- free-standing (211) slab of antipolar orthorhombic (Pbca) ZrO2 with 5 cation layers, indices for (a, b, c) = (10.1, 5.3, 5.1) Å, 3 HF(ads) per 91 Å² on each side: r2SCAN+rVV10 (remark: the same calculation in HSE06 missed its lab check; sensitive to the arrangement of H; the k-mesh can miss a band edge) average bulk-referenced IP of the two surfaces 7.17 eV
- m-ZrO2 (111) slab in vacuum (P21/c, 6 cation layers), bare, Ti_Zr doping, 1 per 49 Å² cell, dopants in the middle of the film: one-shot HSE06 on r2SCAN+rVV10 orbitals and geometries (remark: not checked against measurements; the k-mesh can miss a band edge) E_vac − E_VBM at the surface with the higher E_vac 7.86 eV, ionisation potential referenced to the lower of the two faces' vacuum levels 7.66 eV, EA (higher-vacuum-level surface) 2.90 eV, electron affinity (EA) on the lower-vacuum-level side 2.70 eV, computed band gap (counting any surface states) 4.96 eV
- free-standing TiO2(110) thin film (rutile, P42/mnm, 6 cation layers), dopants in the surface cation layer: 1 La for Ti and 1 interstitial H in a bare 2×1 cell of 38 Å²: r2SCAN+rVV10 (remark: not checked against measurements; the k-mesh can miss a band edge) ionisation potential of the dopant-side surface 4.95 eV, E_vac − E_VBM at the far surface 7.65 eV, electron affinity Eea of the film face nearer the dopant atoms 2.61 eV, electron affinity Eea of the film face away from the dopants 5.31 eV, computed band gap (counting any surface states) 2.34 eV
- a free-standing (100) film of 12 cation layers cut from tetragonal (P42/nmc) Hf0.5Zr0.5O2, indexed on a 3.6 × 3.6 × 5.2 Å cell, Hf and Zr in alternate planes, bare: one-shot HSE06 on r2SCAN+rVV10 orbitals and geometries (remark: this method missed its lab check; the k-mesh can miss a band edge) average bulk-referenced IP of the two surfaces 6.95 eV
- isolated TiO2(101) slab of 6 cation layers cleaved from bulk anatase (I41/amd), 2×1 cell with bare faces: 1 Y substituted for Ti, 1 H_i, 39 Å² cell, dopants in the central layers: one-shot HSE06 on r2SCAN+rVV10 orbitals and geometries (remark: not checked against measurements; the k-mesh can miss a band edge) E_vac − E_VBM at the surface with the higher E_vac 8.37 eV, ionisation potential referenced to the lower of the two faces' vacuum levels 8.24 eV
- free-standing brookite TiO2(111) slab with 4 cation layers, indices for (a, b, c) = (9.2, 5.4, 5.1) Å, 7 H2O(ads) per 74 Å² on each side: one-shot HSE06 on r2SCAN+rVV10 orbitals and geometries (remark: this method missed its lab check; some molecules are loosely bound and turn easily; sensitive to the arrangement of H; the k-mesh can miss a band edge) average bulk-referenced IP of the two surfaces 7.63 eV
- free-standing (210) slab of antipolar orthorhombic (Pbca) HfO2 with 8 cation layers, indices for (a, b, c) = (10.0, 5.2, 5.0) Å, 6 H2O(ads) per 73 Å² on each side: one-shot HSE06 on r2SCAN+rVV10 orbitals and geometries (remark: this method missed its lab check; sensitive to the arrangement of H; the k-mesh can miss a band edge) average bulk-referenced IP of the two surfaces 7.14 eV
- free-standing GeO2(110) thin film (rutile, P42/mnm, 8 cation layers), clean slab: one-shot HSE06 on r2SCAN+rVV10 orbitals and geometries (remark: not checked against measurements; the k-mesh can miss a band edge) ionisation energy I (mean of top and bottom faces) 9.08 eV, Eea averaged over the two sides 5.73 eV, computed band gap (counting any surface states) 3.35 eV